Formula; Symmetry; Theory; Result
tetragonal Ca2Ag3Ga4Sn; P-4m2; r2SCAN; "imaginary part of the interband dielectric function at 3 eV 13; imaginary part of the interband dielectric function at 5 eV 4.6"
rhombohedral Y2SiTe; R-3m; r2SCAN+rVV10; "imaginary part of the interband dielectric function at 3 eV 8.8; imaginary part of the interband dielectric function at 5 eV 10"
tetragonal ScNi4Sn6; I-42m; r2SCAN; "imaginary part of the interband dielectric function at 0.5 eV 88; imaginary part of the interband dielectric function at 0.75 eV 46; imaginary part of the interband dielectric function at 1 eV 28; imaginary part of the interband dielectric function at 1.25 eV 19; imaginary part of the interband dielectric function at 1.5 eV 16; imaginary part of the interband dielectric function at 2 eV 26"
CaLaIrGe2; C2/m; r2SCAN; "imaginary part of the interband dielectric function at 0.5 eV 38; imaginary part of the interband dielectric function at 0.75 eV 23; imaginary part of the interband dielectric function at 1 eV 19; imaginary part of the interband dielectric function at 1.25 eV 17; imaginary part of the interband dielectric function at 1.5 eV 16; imaginary part of the interband dielectric function at 2 eV 15"
monoclinic NbMoS3; P21/m; r2SCAN; "imaginary part of the interband dielectric function at 0.5 eV 17; imaginary part of the interband dielectric function at 0.75 eV 18; imaginary part of the interband dielectric function at 1 eV 12; imaginary part of the interband dielectric function at 1.25 eV 8.2; imaginary part of the interband dielectric function at 1.5 eV 11; imaginary part of the interband dielectric function at 2 eV 11"
tetragonal La2Pt4Ga3P; P-4m2; r2SCAN; "imaginary part of the interband dielectric function at 3 eV 7.8; imaginary part of the interband dielectric function at 5 eV 8.1"
rhombohedral LaRuPd2Ga4; R-3m; r2SCAN; "imaginary part of the interband dielectric function at 3 eV 11; imaginary part of the interband dielectric function at 5 eV 9.2"
hexagonal Sc2As; P-62m; r2SCAN; "imaginary part of the interband dielectric function at 0.5 eV 41; imaginary part of the interband dielectric function at 0.75 eV 31; imaginary part of the interband dielectric function at 1 eV 18; imaginary part of the interband dielectric function at 1.25 eV 19; imaginary part of the interband dielectric function at 1.5 eV 22; imaginary part of the interband dielectric function at 2 eV 14"
V2AuN; R-3m; r2SCAN; "imaginary part of the interband dielectric function at 0.5 eV 72; imaginary part of the interband dielectric function at 0.75 eV 47; imaginary part of the interband dielectric function at 1 eV 39; imaginary part of the interband dielectric function at 1.25 eV 35; imaginary part of the interband dielectric function at 1.5 eV 32; imaginary part of the interband dielectric function at 2 eV 26"
ZnPtRh2O6; Cmmm; r2SCAN; "imaginary part of the interband dielectric function at 0.5 eV 25; imaginary part of the interband dielectric function at 0.75 eV 18; imaginary part of the interband dielectric function at 1 eV 9.1; imaginary part of the interband dielectric function at 1.25 eV 4.9; imaginary part of the interband dielectric function at 1.5 eV 3.4; imaginary part of the interband dielectric function at 2 eV 2.2"
BiCu3O4; Pm-3n; r2SCAN+U; "imaginary part of the interband dielectric function at 3 eV 4.5; imaginary part of the interband dielectric function at 5 eV 6.7"
monoclinic Mg2Pt2Ga; C2/c; r2SCAN; "imaginary part of the interband dielectric function at 0.5 eV 71; imaginary part of the interband dielectric function at 0.75 eV 54; imaginary part of the interband dielectric function at 1 eV 46; imaginary part of the interband dielectric function at 1.25 eV 32; imaginary part of the interband dielectric function at 1.5 eV 20; imaginary part of the interband dielectric function at 2 eV 14"
Y2Pd3Ga4; Cmce; r2SCAN; "imaginary part of the interband dielectric function at 3 eV 9.2; imaginary part of the interband dielectric function at 5 eV 7.2"
tetragonal Ba2Mg3In4Al; P-4m2; r2SCAN; "imaginary part of the interband dielectric function at 3 eV 13; imaginary part of the interband dielectric function at 5 eV 3.3"
tetragonal Ho2Au2In; P4/mbm; r2SCAN; "imaginary part of the interband dielectric function at 0.5 eV 55; imaginary part of the interband dielectric function at 0.75 eV 51; imaginary part of the interband dielectric function at 1 eV 39; imaginary part of the interband dielectric function at 1.25 eV 31; imaginary part of the interband dielectric function at 1.5 eV 24; imaginary part of the interband dielectric function at 2 eV 13"
tetragonal EuIr2Si2; I4/mmm; r2SCAN; "imaginary part of the interband dielectric function at 3 eV 9.0; imaginary part of the interband dielectric function at 5 eV 7.2"